Simulation summary

DFT-LDA run on Cu2Zn3Ga3 [R32] finished: near-Fermi-level density of states (DOS, window half-width ≈ 0.2 eV) = 0.173 states/eV per atom
HSE06 hybrid DFT run on Sn2TiGe3Se12 [P1], on the lattice of Sn2SiGe3Se12 finished: calculated smallest valence-to-conduction band gap at the same k-point = 1.859 eV
SevenNet-0 (machine-learned potential) run on PrSeCl [P4/nmm] finished: mean atomic volume = 25 Å³/atom
DFT (PBEsol) run on intermetallic HfZrGa2 [C2], -4.5% biaxial strain in the (100) plane, other dimensions held finished: near-Fermi-level density of states (DOS, window half-width ≈ 0.4 eV) = 0.580 states/eV per atom, energy relative to the unstrained structure = 82.03 meV atom⁻¹, average in-plane stress (σxx + σyy)/2 (tensile > 0) = -17.21 GPa
TASK run on ferroelectric lithium metatantalate [R3c], +1% uniaxial strain along [1-100] (remark: doubtful) finished: CBM effective mass = 1.05 mₑ
DFT (PBEsol) run on Ir4Cd3Si (iridium cadmium silicide) [I4/mmm] finished: mean atomic volume = 15 Å³/atom
optPBE-vdW run on Ti4AlN3 [P63/mmc], +3% biaxial strain in the (10-10) plane, other dimensions held finished: energy relative to the unstrained structure = 27.45 meV atom⁻¹, average in-plane stress (σxx + σyy)/2 (tensile > 0) = 12.09 GPa
r2SCAN meta-GGA run on YRu2GeP [I4mm] finished: mean atomic volume = 17 Å³/atom